Simulation summary

Q: What does r²SCAN give for MgO3Zn2 in #156 (P3m1 chemical order, 17% hetero-pairs) (remark: doubtful: it includes the strain energy of another functional's geometry)?
A: The energy relative to the P63mc order is 1.432 meV/atom.